PET-OMAD-S (machine-learned potential) run on cubic Ca6 Ir1 Pd1 Sr2 (space group #225), neutral Sr_Ca defect, 40-atom simulation cell, with respect to the elemental phases finished: E_f = 0.2 eV
DFT (LDA) run on tetragonal Co1 P1 Rh1 (space group #129), neutral P_Co defect, 24-atom simulation cell, with respect to the elemental phases (remark: doubtful: it includes the strain energy of another functional's geometry) finished: E_f = 2.5 eV
DFT-HSE06 run on tetragonal Cu2 In1 Pd1 (space group #123), neutral Vac_Cu defect, 32-atom simulation cell, with respect to the elemental phases (remark: doubtful: it includes the strain energy of another functional's geometry) finished: E_f = 0.5 eV
PET-OMAD-S (machine-learned potential) run on trigonal Mo1 S8 Ta2 W1 (space group #156), neutral W_Ta defect (site 1 of 2), 48-atom simulation cell, with respect to the elemental phases (remark: doubtful: it includes the strain energy of another functional's geometry) finished: E_f = 0.6 eV
TM run on tetragonal Se1 Si1 Y2 (space group #123), neutral Vac_Y defect (next to 4 Se and 2 Si), 32-atom simulation cell, with respect to the elemental phases (remark: doubtful: it includes the strain energy of another functional's geometry) finished: E_f = 4.3 eV
DFT-r2SCAN run on Na2ThF6 (space group P321), neutral Na vacancy, 27-atom cell, from the pure elements finished: E_f = 7.3 eV
DFT-HSE06 run on monoclinic Bi2 F8 Fe1 (space group #12), neutral Bi_i defect, 33-atom simulation cell, with respect to the elemental phases (remark: doubtful: it includes the strain energy of another functional's geometry) finished: E_f = 4.0 eV
DFT-r2SCAN run on tetragonal In1 Ni6 Sn1 (space group #123), neutral Vac_Ni defect (next to 4 In and 8 Ni), 32-atom simulation cell, with respect to the elemental phases (remark: doubtful: it includes the strain energy of another functional's geometry) finished: E_f = 1.0 eV